Calculated properties

At the PBEsol level, Sn2NbCa3O9 [P-3m1, #164] shows a density of states within about 0.4 eV of the Fermi level of 0.375 states/eV per atom.